According to GGA-PBEsol, Ti3Si3N8 (space group Pm) has a volume of 12.0 Å3/atom. According to PET-OMat-S (machine-learned potential), IrAg (space group P-6m2) has a volume of 15.9 Å3/atom. According to GFN1-xTB (tight binding), ordered Si0.25Ge0.75C (space group P-43m) (+2% [001] uniaxial strain) has a volume of 12.2 Å3/atom. According to GGA-PBE, Zr2TaN3 (space group P-3m1) has a volume of 11.6 Å3/atom.